DFT results

## melt-quenched amorphous InGaZnO$_{4}$ (quench rate 270 K/ps), O atom (bonded to 1 In and 2 Ga at 1.82 to 2.25 Å), defect-free, quenched sample 2
r²SCAN with semicore states results
remark: such values missed their lab check; a learned potential made the glass
¹⁷O NMR quadrupolar coupling parameter C_Q: 4.63 MHz